Computed values

Ni2PtO4 in Cmmm was studied in r²SCAN+U, where its shear modulus G equals 69 GPa and its Young modulus equals 179 GPa.
Within r2SCAN, zircon-type YAsO4 in I41/amd is found to have a shear modulus G of 60 GPa and a Young modulus of 156 GPa.
Sc3Ge2 in P4/mbm was studied in r2SCAN (remark: the magnetic order is undecided), where its maximum on-site magnetic moment equals 0.05 μ_B, its μ_0M_s equals 0.03 T, its absolute spin polarisation at the Fermi level equals 9 % and its E(lowest non-FM order) − E(FM) equals 0.0 meV per magnetic atom.
CrMn4B3 in I4/mcm was studied in r2SCAN, where its mean atomic volume equals 9 Å3/atom.